Calculated properties

| Formula | Case | Theory | Remark | Result |
|---|---|---|---|---|
| SiHI2 adsorbed on the CO-precovered (8.6 nm⁻²), Ni/Si-terminated NiSi(111) surface | 1.16 nm² cell | r2SCAN+rVV10//rev-vdW-DF2 | the same calculation in rev-vdW-DF2 missed its lab check on clean surfaces; the layer rearranges into a higher form than its reference, and a lower one may exist | E_form (ref. HI(g), SiH4(g), H2(g)) -0.97 eV |
| Hf(NEtMe)4 adsorbed on hydroxylated monoclinic HfO2(-111), with 2.3 terminal OH, 2.3 bridging OH and 2.3 H2O per nm² | coverage 0.76 per nm², intact | r2SCAN+rVV10 | at best metastable, as a reacted form is lower in r2SCAN+rVV10; a bond of the surface opens | E_def,surf 0.86 eV; E(adsorbate in adsorbed geometry) − E(relaxed free adsorbate) 1.50 eV; adsorbate-surface interaction energy relative to the deformed fragments -3.74 eV; E_ads,nl (nonlocal dispersion part of the adsorption energy) -1.20 eV |